crystal  space group  theory  single-crystal elastic constant C44 [GPa]  Poisson's ratio (Hill)  longitudinal sound velocity v$_{l}$ (polycrystalline) [km/s]  transverse sound velocity v$_{t}$ of the polycrystalline aggregate [km/s]  elastic Debye temperature θ$_{D}$ [K]
Cu$_{2}$HgSiS$_{4}$  I$\bar{4}$2m, no. 121  PET-MAD-S 1.6+D3(BJ) (machine-learned potential)  36.65  0.342  4.662  2.284  287.0